- Y3Ru2Pd (space group P4/mmm): r²SCAN unscreened Drude ħω_p 4.62 eV, smallest eigenvalue of the unscreened plasma frequency tensor 4.28 eV, lowest bulk plasmon energy 11.41 eV, plasmonic figure of merit −ε′/ε″ at 633 nm 0.27, solar absorptance of an opaque sample 41 %, T_lum (film thickness 10 nm) 36 %
- Mg₆Ir₂Pd (space group P3̄m1, No. 164): r²SCAN average partial charge on magnesium by Bader partitioning 1.53 e, average partial charge on iridium by Bader partitioning -3.78 e, average partial charge on palladium by Bader partitioning -1.62 e
- SrRhPuO6 (space group P-31c): r²SCAN shifted to the HSE06 gap computed absorption onset energy minus bandgap 0.10 eV, lowest photon energy with direct absorption coefficient α_dir ≥ 10 μm⁻¹ 1.93 eV, absorption coefficient at 589 nm from direct transitions 17 per μm, ideal solar cell efficiency for a 0.5 μm thick absorber with direct absorption only 23.2 %
- Mg2Pd4Cu3 (space group C2/m): r²SCAN L* (CIELAB colour) 81, colour parameter a* 0.00, b* coordinate in CIELAB colour space 4, C* 4
- UO₂(O₂)·4H₂O (space group C2/c, No. 15): r²SCAN+rVV10 hole effective mass along [001] 8.6 m₀
- TaFe₂Al₅ (space group I4/mmm, No. 139): r²SCAN g(EF) 0.36 per eV per atom
- Th₂Cu (space group I4/mcm, No. 140): r²SCAN modulus of rigidity 30.6 GPa, tensile modulus 80.8 GPa, Poisson's ratio (μ) 0.32, calculated density 11.5 g/cm3, bulk modulus −V(∂P/∂V) 74.7 GPa, A^U 0.17
- CuMg₂GeSe₄ (space group I4̄2m, No. 121): r²SCAN+rVV10 real part of the relative permittivity at 633 nm 6.3, imaginary part of the dielectric constant at a wavelength of 633 nm 2.1
- C₈H₈CuF₆N₄Sb (space group P1̄, No. 2): r²SCAN+rVV10 calculated density 2.45 g/cm3
- TiTaNi (space group Fmmm): r²SCAN hyperbolic bandwidth 0.00 eV, interband ε2 averaged over 800–2500 nm 58
- Li₆CuCl₈ (space group I4/mmm, No. 139): r²SCAN+U average volume of lithium atoms by Bader partitioning 3.6 Å3, average volume of copper atoms by Bader partitioning 10.5 Å3, average volume of chlorine atoms by Bader partitioning 29.3 Å3
- Na₂Mg₃Cl₈ (space group R3̄m, No. 166): r²SCAN V/N 23.4 Å³/atom